When CrSi2 (chromium silicide) (#123) is calculated with DFT (r2SCAN) (remark: not the ground state), the net magnetic moment μ is 0.61 μ_B/atom.
When CoNiCu4 intermetallic (#123) is calculated with DFT (LDA), the net magnetic moment μ is 0.26 μ_B/atom.